Task: estimate the r2SCAN result for the rhodium silicide Rh₃Si₂ (P-3m1).
Answer: dNN(Rh–Si) 2.38 Å

Task: estimate the r2SCAN result for the Ca-Cu-In compound CaCuIn₄ (Cmcm).
Answer: dNN(Cu–In) 2.65 Å, distance between nearest indium atoms 3.00 Å and dNN(Ca–In) 3.22 Å

Q: What does r2SCAN give for the V-Fe-Pt compound VFePt₂ (P4/mmm)?
A: The dNN(Fe–Pt) is 2.71 Å and the dNN(V–Pt) is 2.71 Å.

Q: What does r2SCAN give for Sc₄SnCSb (Cmcm)?
A: The dNN(Sc–C) is 2.23 Å, the dNN(Sc–Sn) is 2.99 Å and the dNN(Sc–Sb) is 3.00 Å.

Q: What does r2SCAN give for the zirconium sulfide Zr₂₁S₈ (I4/m)?
A: The dNN(Zr–S) is 2.60 Å.

Task: estimate the r²SCAN+U+rVV10 result for Ca3VI8 (R-3m).
Answer: dNN(V–I) 2.92 Å and dNN(Ca–I) 3.10 Å

Q: What does r2SCAN give for the V-Fe-Rh-Ga compound VFeRhGa (F-43m)?
A: The dNN(Fe–Ga) is 2.56 Å, the dNN(V–Fe) is 2.56 Å and the dNN(V–Rh) is 2.56 Å.

Q: What does r2SCAN give for the Sr-In-Sn compound SrIn₆Sn₄ (P-6m2)?
A: The dNN(In–Sn) is 3.04 Å and the dNN(Sr–Sn) is 3.66 Å.

Task: estimate the r²SCAN+rVV10 result for NbS₂Br₂ (P-1).
Answer: distance between nearest sulfur atoms 2.01 Å, dNN(Nb–S) 2.48 Å and dNN(Nb–Br) 2.73 Å

Task: estimate the r2SCAN result for Y₂PS (P4/mmm).
Answer: dNN(Y–P) 2.80 Å and dNN(Y–S) 2.80 Å

Q: What does r2SCAN give for NaSn₂(AsO₄)₃ (R-3c)?
A: The dNN(As–O) is 1.67 Å, the dNN(Sn–O) is 2.02 Å and the dNN(Na–O) is 2.44 Å.

Task: estimate the r²SCAN+rVV10 result for C8H16N2O2 (P21/c).
Answer: dNN(H–N) 1.02 Å, dNN(C–H) 1.09 Å and dNN(C–O) 1.24 Å